Compound, Symmetry, System, Theory, Remark, Result
beta-silicon nitride, -, "Ge–vacancy complex (Ge_Si–Vac_Si), charge -1, spin 1/2, about C1 symmetry, nucleus: Ge with 4 N at 1.80 to 1.87 Å, part of the defect, 3.73 Å from the atom with the most spin", DD-PBE0 on HSE06 geometries, the isotropic part lacks core polarization, isotropic ⁷³Ge hyperfine constant -0.03 MHz; ⁷³Ge anisotropic hf coupling A_aniso (A∥ = A_iso + 2A_aniso) -0.05 MHz
anatase TiO2, I41/amd, "Cr on Ti's site, in its lowest form at each charge", hybrid DFT (HSE06), the supercell may bias an open shell's anisotropy; not checked against measurements, "dE_f/dε for biaxial strain in the (001) plane, tension positive, q = 0 -2 meV/%; rate of change of the formation energy with uniaxial-stress tensile strain along [100], q = 0, lowest value over orientations -36 meV/%; strain sensitivity of the defect formation energy under [100] uniaxial tensile stress, signed maximum over orientations (q = 0) 34 meV/%"
hexagonal cobalt, P6₃/mmc, "S substituting for Co at the basal ⟨a⟩ edge dislocation, b = 1/3⟨11-20⟩, ξ ∥ ⟨1-100⟩, gliding on (0001), periodic images of the defect 8.7 Å apart along the line", RPBE, -, "shortest bond length of S at the dislocation core 2.32 Å; Löwdin Q(S), core site -0.37 e; Hirshfeld magnetic moment of S at the dislocation core 0.04 μB; core-centre distance of the minimum-energy site 5.0 Å; Voronoi excess volume of its most favourable core site before segregation -2.4 %"
ZrSiO4, I41/amd, "vacancy of O next to a vacancy of Zr, charge -2, atom: O with 2 Si at 1.65 to 1.76 Å and 1 Zr at 2.35 Å, 4.2 Å from the defect", r2SCAN ΔSCF, such values missed their lab check, "ΔEB(O 1s) relative to the perfect crystal 1.04 eV; O 1s BE shift due to initial-state effects, relative to the perfect lattice 0.76 eV; ΔEB(O 1s) due to final-state effects (vs. the pristine host) 0.28 eV"